two-step (AB) thermal ALD of Co on single-crystal Co(0001), A = CoCl2, B = CH3CH(CH3)OH, doses: 10 Pa for 2 s then 100 Pa for 10 s, with 5 s purges by a mean-field microkinetic model on optB88-vdW//rev-vdW-DF2 (worse than guessing on published processes) (remark: this model missed its lab check; growth may be false or begin too cold, as the functionals may put it too far downhill; unlimited, CVD-like growth from an endless supply of gas) -> net Co growth per cycle at 400 °C 1.0 atoms/nm²